Calculated properties

The reaction O-[C3H9Si]* + HfCp2Me2 → O-Hf(C5H5)2Me* + [C3H9Si]Me (HfCp2Me2 = bis(cyclopentadienyl)dimethylhafnium) at a full inhibitor layer of (dimethylamino)trimethylsilane (bound by SiMe3(NMe2) + H* → SiC3H9* + C2H7N; 2.8 per nm²) on amorphous SiO2 with 4.1 OH per nm² (1.45 nm² cell, gas at 10 Pa) was studied in transition-state theory on optB88-vdW//r2SCAN+rVV10 (remark: not checked against measurements; a higher saddle may lie on the way; from a constrained structure, not a true saddle; one patch of a glass that a learned potential made; the slab has a lower form; with estimated vibrations), where its common logarithm of the forward reaction rate coefficient (per second, from the adsorbed state) at 250 °C equals -16.6. The reaction Ru(PhEt)(Et-chd·H)* + H2 → RuH(PhEt)(Et-chd·H)* + H* (with that H on an atom that held the fragment) on amorphous Al2O3 with 7.2 OH per nm², carrying the product of O-H* + Ru(PhEt)(Et-chd) → O-Ru(PhEt)(Et-chd·H)* (1.11 nm² cell, gas at 10 Pa) was studied in transition-state theory on optB88-vdW//r2SCAN+rVV10 (remark: not checked against measurements; a lower path may exist; one patch of a glass that a learned potential made; the adsorbed and transition states count from slightly different forms of the surface; the reference surface relaxed to a lower form; the slab has a lower form; the surface rearranged as it relaxed; with estimated vibrations), where its common logarithm of the forward reaction rate coefficient (per second, from the adsorbed state) at 250 °C equals 3.3. The reaction [C4H10O3Si]H* + MoO2Cl2 → [C4H10O3Si]MoO2Cl* + HCl at a full inhibitor layer of butyltrihydroxysilane (bound by Si(nBu)(OH)3 + NH2* → SiC4H11O3* + NH3; 3.4 per nm²), less one molecule per cell, on a-Si₃N₄ with 4.3 NH₂/nm² and 4.3 NH/nm² (lateral cell area 1.16 nm², under 10 Pa of gas) was studied in transition-state theory on HSE06-D3(BJ)//r2SCAN+rVV10 (remark: not checked against measurements; its edge-sharing tetrahedra may be unusually reactive; one patch of a glass that a learned potential made; the reference layer relaxed to a lower form; the slab has a lower form; with estimated vibrations), where its common logarithm of the forward reaction rate coefficient (per second, from the adsorbed state) at 400 °C equals 4.6. The reaction O-H* + Hf(NEtMe)4 → O-Hf(NEtMe)3* + HNEtMe (Hf(NEtMe)4 = tetrakis(ethylmethylamido)hafnium) at a full inhibitor layer of butylphosphonic acid (bound by BuPO3H2 + OH* → PC4H10O3* + H2O; 3.3 per nm²), less one molecule per cell, on amorphous HfO2 with 6.7 OH per nm² (1.19 nm² cell, gas at 10 Pa) was studied in transition-state theory on ωB97M-V//r2SCAN+rVV10 (remark: not checked against measurements; one patch of a glass that a learned potential made; with estimated vibrations), where its common logarithm of the forward reaction rate coefficient (per second, from the adsorbed state) at 250 °C equals 5.7.